First-principles data

According to mBJ, Ge₂NbO₈Sc (I4̄m2, no. 119) (remark: doubtful) has a hole mass (harmonic mean over directions) of 3.617 m_e.
According to PBEsol+D3, F₄In₃K (Pm, no. 6) has a hole mass (harmonic mean over directions) of 0.767 m_e.